First-principles data

r2SCAN+rVV10 run on Sr4SnAt4 (space group C2/m, #12) finished: principal EFG component Vzz at the Sn site = -3.40 ×10²¹ V/m², asymmetry parameter of the electric field gradient at Sn = 0.82